DFT results

Q: What does HSE06 on r2SCAN geometries give for an O atom (bonded to 3 In and 1 Ga; 2.59 Å from the defect) at an O vacancy holding one H (charge -1; as H on metal; the missing O was bonded to 2 In and 1 Zn; nearest metals Zn at 1.4 Å, Ga at 1.5 Å, In at 2.4 Å, Zn at 2.9 Å and Zn at 3.5 Å) in amorphous InGaZnO$_4$ cooled from the melt at 3 K/ps (remark: such values missed their lab check; a learned potential made the glass; metals trap two of the electrons, and in HSE06 such forms are almost never as stable as charge +1)?
A: The ¹⁷O quadrupolar coupling constant C_Q is -2.26 MHz.